LAK run on Na3LiZr2Se6 (C2/m, monoclinic) (remark: doubtful: it includes the strain energy of another functional's geometry) finished: energy of mixing from Na2ZrSe3 and Li2ZrSe3 in the C2/m structure = 3.486 meV/atom